* free-standing 2H-MoS2 monolayer containing Ni_Mo beside V_S: r2SCAN+rVV10 (remark: such values missed their lab check) charge-state transition level (−/2−) referenced to the VBM 2.49 eV, charge-state transition level (−/2−) under the CBM -0.72 eV, vacuum-aligned ε(-1/-2) -3.67 eV
* bare amorphous Al2O3, Cl atom (bonded to Al of the surface) of reacted SiMe3Cl (split into C3H9Si (on O) and Cl (on Al)), coverage 0.90 per nm²: PBEsol ΔSCF on r2SCAN+rVV10 geometries (remark: not checked against measurements; one small patch, and a learned potential made the glass; other products may be lower) ΔBE(Cl 2p3/2) relative to gas-phase (CH3)3SiCl (Cl bonded to Si) -0.91 eV
* crystalline CuBr (F-43m), etch reaction CuBr(s) + 2 CO(g) → CuBr(CO)2(g): rev-vdW-DF2//r2SCAN+rVV10 (remark: only r2SCAN+rVV10 has a lab check's verdict) net reaction energy per atom removed -0.31 eV
* AlN(10-10), with one OH on each top Al and one H on each top N, band of the N-H stretch of weakly hydrogen-bonded NH bonded to three Al (one mode per cell) at the reacting site before the step O-H* + HfCl4 → O-HfCl3* + HCl, 0.9 nm² cell: DFT-PBEsol (remark: not checked against measurements) infrared intensity per cell for polarization perpendicular to the surface 22 km/mol
* amorphous In-Ga-Zn-O (In:Ga:Zn = 10:1:1), O atom (bonded to 3 In at 2.02 to 2.19 Å), sample 5, generated by quenching, no defect introduced: LAK on r2SCAN geometries (remark: such values missed their lab check; a learned potential made the glass) ¹⁷O C_Q 4.45 MHz
* interstitial Cu near the a-HfO2/a-InGaZn4O7 interface, located 1.7 Å inside the amorphous InGaZn4O7 layer from interface 2, coordinated by 4 O at charge +3 and by 3 O + 2 Zn at charge +1: DFT-HSE06 (remark: one site in one model) net spin moment of the cell at charge +1 0.00 μ_B, shortest interatomic distance from the Cu atom to a bonded neighbour, O, charge state +1 1.875 Å, intrinsic atomic orbital (IAO) partial charge of Cu in charge state +1 0.64 e
* BN in the cubic F-43m structure with 6.25% of the N atoms replaced by C (5.3×10²¹ cm⁻³), periodically doped with neutral impurities, r2SCAN cell parameters from before doping, excluding SOC: HSE06 on r2SCAN geometries (remark: not checked against measurements; the Fermi level is uncertain) EV − EF 0.417 eV, εc − εF 5.687 eV
* amorphous Ga-Zn oxide (Ga:Zn = 1:5), Zn atom (neighbours O at 1.86, 1.95, 1.96 and 2.10 Å; nearest metal Zn at 2.62 Å; 2.49 Å from the defect) at interstitial H (charge +1; as a hydroxyl; nearest metals Zn at 2.4 Å, Zn at 2.5 Å, Zn at 2.6 Å, Zn at 2.8 Å and Zn at 2.8 Å): LAK on r2SCAN geometries (remark: such values missed their lab check; a learned potential made the glass) QCC C_Q for Zn-67 26.1 MHz, asymmetry parameter of the nuclear quadrupole interaction 0.52
* Si2H6 adsorbed on bare Pd(111), coverage 0.95 per nm², reacted: split into 2 × SiH (on Pd) and 4 × H (on Pd), 4 Si-H and 1 Si-Si bonds opened: vdW-DF2 shortest Si-Pd bond length between adsorbate and surface 2.27 Å
* amorphous Ga-Zn mixed oxide with a molar Ga-to-Zn ratio of 2:1, H atom (of a hydroxyl; nearest O at 0.969 and 2.46 Å; its O has Ga at 1.87 Å (which has 4 O), Ga at 1.96 Å (3 O)) at an O vacancy holding two H (charge +2; as one H on metal and a hydroxyl; the missing O was bonded to 2 Ga and 1 Zn; nearest metals Ga at 1.8 Å, Ga at 1.9 Å, Zn at 3.2 Å, Ga at 3.4 Å and Ga at 3.5 Å): LAK on r2SCAN geometries (remark: such values missed their lab check, which had only other elements; a learned potential made the glass) electric quadrupole coupling constant C_Q of the ²H nucleus 0.288 MHz, asymmetry parameter of the nuclear quadrupole interaction 0.07
* rutile (TiO2), complex formed by interstitial H and interstitial H (H(i)–H(i)), charge 0, spin 1, about C1 symmetry, nucleus: O with 3 Ti at 1.87 to 2.03 Å, 7.12 Å from the atom with the most spin: PBEsol on HSE06 geometries (remark: the sign means little, as η is near 1) nuclear quadrupole coupling constant of ¹⁷O 1.05 MHz
* an extra Hf atom in amorphous MoN, relaxed from the largest voids, mean over sites: PBEsol on r2SCAN geometries (remark: the same calculation in r2SCAN missed its lab check; a learned potential made the glass; single hops understate the barrier to diffusion) lowest barrier for a single hop 1.62 eV, saddle-point energy of the lowest-barrier hop relative to bulk Hf -0.70 eV
* β-Ga2O3 (C2/m), Fe on Ga's site next to In on Ga's site, charge 0, spin 5/2, on the Ga site with 6 O at a mean 2.00 Å and the Ga site with 6 O at a mean 2.00 Å, about C1 symmetry, nucleus: O with 3 Ga at 1.86 to 2.07 Å and 1 Fe at 2.10 Å, 2.1 Å from the atom with the most spin: DFT-HSE06 isotropic ¹⁷O hyperfine constant A_iso -9.47 MHz, ¹⁷O dipolar hyperfine coupling T (A∥ = a_iso + 2T) -2.58 MHz, nuclear quadrupole coupling constant of ¹⁷O -2.67 MHz, nuclear quadrupole coupling asymmetry η 0.47, local spin population from Voronoi analysis 0.073 electrons, net s-electron spin within the atom's projector augmented-wave sphere 0.006 electrons
* Mo (Im-3m), Cu-P pair (Cu on Mo's site and P on Mo's site), 108-site supercell, 2.64 Å apart, on lattice sites 2.73 Å apart, sharing 3 host neighbours: RPBE on rescaled r2SCAN geometries (remark: the same calculation in r2SCAN missed its lab check on indium's pairs in Cu and Ag; may not be converged with the k-mesh) binding energy Eb (positive values indicate an attractive interaction) -0.052 eV
* amorphous SiOCN with 11% H (modelled as Si40O40N18C10H14), reaction Si-N + H2S → Si-SH + H-N of one molecule with one Si-N bond, at one 1.74 Å bond picked as typical, with the attacked Si bonded to 2 O and 2 N, and the leaving N to 3 Si at angles of 107° and 124° to the bond: PBE0-D3(BJ) on r2SCAN+rVV10 geometries (remark: barely checked against measurements; the glass is a bond-switching model; probably about 0.2 eV too low, to judge by coupled cluster on molecules) E(TS) − E(free molecule) − E(empty glass) 2.00 eV, barrier height from the molecule's lowest-energy configuration adjacent to the bond 2.66 eV
* Ce-doped rutile GeO2 (P42/mnm) with 2.08% of the Ge sites substituted (7.5×10²⁰ cm⁻³), q = 0 dopants in a periodic supercell, undoped-host r2SCAN lattice parameters, site symmetry D2h, scalar-relativistic: LAK on r2SCAN geometries (remark: not checked against measurements; another form is close in energy, and other methods may prefer it) computed mean energy of the in-gap dopant band (VBM = 0) 2.66 eV, computed lowest energy of the dopant-induced band in the gap, referenced to the top of the valence band 2.66 eV, computed upper edge of the in-gap impurity band relative to the VBM 2.66 eV, in-gap impurity band filling 0.0 %, percentage cerium character of the dopant-induced band in the gap 99 %, degree of localisation of the in-gap impurity band on the atoms neighbouring Ce 0.0 %
* the reaction Ir(cod)(Cp)* → Ir(cyclo[CCH2CH2CHCHCH2CH2CH])(Cp)* + H* on Ir(211) precovered with 5.5 H per nm², 1.82 nm² cell, cod: 1,5-cyclooctadiene: harmonic transition-state theory on RPBE//rev-vdW-DF2 (remark: the barrier may be far too high, as the path may not begin at the reactant's lowest pose; may be too fast, as any rise to the separated fragments isn't counted) log₁₀ of the reaction probability per gas-surface collision at 300 °C, without blocking by the layer -15.2
* amorphous In-Zn mixed oxide with a molar In-to-Zn ratio of 2:1, O atom (of those within 4 Å) whose 1s level changes most at an O vacancy (charge +2): HSE06 ΔSCF on r2SCAN geometries (remark: not checked against measurements; a learned potential made the glass; without the cell's charged background, about 0.2 eV higher per unit of positive charge; some sites aren't minima in HSE06; some sites include a lasting rearrangement of the glass) O 1s XPS binding-energy shift from the element's mean in the defect-free film (35-site average) 0.25 eV, lowest O 1s core-level shift among 35 sites, relative to the mean O 1s binding energy of the defect-free film -1.02 eV, highest O 1s core-level shift among 35 sites, relative to the mean O 1s binding energy of the defect-free film 1.12 eV, ΔBE(O 1s) vs. the defect-free film's O mean, avg. of the 4 sites bonded to 2 In + 1 Zn 0.00 eV, ΔBE(O 1s) vs. the defect-free film's O mean, avg. of the 3 sites bonded to 2 In + 2 Zn 0.10 eV, O 1s ⟨ΔEb⟩ over the 4 sites with bonds to 3 In (zero at the mean O binding energy of the film without defects) 0.20 eV
* unmodified titanium (0001), ordered monolayer of the thiol C10H5F17S (R-SH → RS* + ½ H2, R = 1H,1H,2H,2H-perfluorodecyl), molecular coverage 3.37 nm⁻², 1 per periodic cell: optB88-vdW on rev-vdW-DF2 geometries (remark: not checked against measurements; r2SCAN+rVV10's magnetism here may be an artefact; noisy by about 0.05 eV) work function of the bare surface 4.58 eV
* the reaction TiBr4* → TiBr3* + Br* on Al-terminated Al3Ti(110) precovered with 7.1 CH3 per nm², 1.4 nm² cell: rev-vdW-DF2 (remark: this method missed its lab check on clean surfaces' barriers; the layer has a lower arrangement that the search missed; the search may have missed a lower arrangement of the layer; the layer is metastable; getting through the layer probably has a higher barrier; it binds differently on the clean surface; the clean surface's value is doubtful) transition-state destabilisation relative to the clean surface, both energies referenced to the gas (positive = less stable) 2.75 eV
* diamond cubic Si, complex formed by a substitutional Al impurity and a substitutional Zn impurity (Al(Si)–Zn(Si)), net magnetization 1 μB (q = 0), 0 μB (q = -1): DD-r2SCAN (remark: depends on the cell's size; such values missed their lab check) Eem^vert (e⁻ capture, initial q = 0) 0.90 eV, vertical defect-to-conduction-band transition energy, initial charge -1 0.97 eV, photon energy of vertical emission on hole capture at charge -1, if radiative 0.18 eV, vertical hole photoionization energy of the defect in charge state 0 0.25 eV
* rutile SnO2, Mo-for-Sn substitution (Mo(Sn)), net magnetization 1 μB (q = +1), 2 μB (q = 0): DFT-HSE06 configuration coordinate displacement ΔQ for the +1/0 transition 1.07 amu^½ Å, largest single-atom relaxation between charge states +1 and 0 0.08 Å
* monoclinic HfO2, complex formed by a Nb-for-Hf substitution and a Sn-for-Hf substitution (Nb(Hf)–Sn(Hf)), charge -2, spin 1/2, about C1 symmetry, nucleus: Sn with 3 O at 2.15 to 2.25 Å, part of the defect, 3.22 Å from the atom with the most spin: DFT-HSE06 local spin population from Voronoi analysis -0.003 electrons, net s-electron spin within the atom's projector augmented-wave sphere -0.004 electrons
* reaction Ru(CH2CHCHCH2)(PhEt)* → Ru(CH2CHCHCH2)* + PhEt* on Ru(0001) precovered with 7.5 O per nm², 1.59 nm² cell, PhEt: ethylbenzene: r2SCAN+rVV10//rev-vdW-DF2 (remark: the same calculation in rev-vdW-DF2 missed its lab check on clean surfaces' barriers; the saddle is mainly another motion than the bond's breaking) Ea,app (from the gas-phase reactant) -2.77 eV, transition-state destabilisation relative to the clean surface, both energies referenced to the gas (positive = less stable) 1.04 eV